DFT results

formula; space group; system; theory; remark; [ρ(B) − ρ(0)]/ρ(0) (orbital, B ⊥ J, mean of three axes, Bλ = 100 T nm) [%]; [ρ(B) − ρ(0)]/ρ(0) (orbital, B ⊥ J, mean of three axes, Bλ = 1000 T nm) [%]; orbital Δρ/ρ (B ∥ I, three-axis average, Bℓ = 100 T nm) [%]; orbital Δρ/ρ (B ∥ I, three-axis average, Bℓ = 1000 T nm) [%]
TaS3; C2/m; r2SCAN structure, axes b < c < a; PBEsol + Boltzmann transport with a constant mean free path; "not checked against measurements; without dispersion, so weakly bound layers or chains may lie too far apart"; 2.3; 110; 2.3; 66